Computed values

| Compound | Space group | Method | Closest Mn–Ga contact distance [angstrom] | Closest V–Mn contact distance [angstrom] | Closest V–Ru contact distance [angstrom] |
|---|---|---|---|---|---|
| cubic VMnRuGa | F4̄3m, no. 216 | DFT-r2SCAN | 2.58 | 2.58 | 2.58 |